Simulation summary

| Compound | Space group | System | Functional | Result |
|---|---|---|---|---|
| HfNi$_3$ | Pmmn | - | HSE06 | density of states within about 0.2 eV of the Fermi level 0.283 states/eV per atom; shear modulus (Hill average) 76.98 GPa; Young's modulus (Hill average) 203.4 GPa; Poisson's ratio (Hill average) 0.322; longitudinal speed of sound in a polycrystal 5.028 km/s; transverse speed of sound in a polycrystal 2.579 km/s |
| NaCl-type tin antimonide | - | - | HSE06 | density of states within about 0.2 eV of the Fermi level 0.352 states/eV per atom; mean Fermi velocity 15.73 10⁵ m/s |
| Sr$_2$Zn$_3$Ga$_4$Pb | P$\bar{4}$m2 | -0.8% [110] uniaxial strain | r2SCAN | density of states within about 0.2 eV of the Fermi level 0.321 states/eV per atom; energy relative to the unstrained cell 0.490 meV/atom; uniaxial stress, positive in tension -0.638 GPa |
| Sr$_3$Ag$_4$Si$_2$ | C2/m | - | r2SCAN | density of states within about 0.2 eV of the Fermi level 0.450 states/eV per atom |